DFT results

Pb7Fe7F34 in C2/m | LDA (remark: not the ground state; doubtful: it includes the strain energy of another functional's geometry) | formation energy: -2.33 eV per atom
C9H4BrN3S2 in P21/c | r2SCAN+rVV10 (remark: doubtful: it includes the strain energy of another functional's geometry) | formation energy: 0.07 eV per atom
Hg4Y2Ba in Immm | AM05 (remark: doubtful: it includes the strain energy of another functional's geometry) | formation energy: -0.57 eV per atom
As4Se2S3 in C2/c | r2SCAN+rVV10 (remark: doubtful: it includes the strain energy of another functional's geometry) | formation energy: -0.10 eV per atom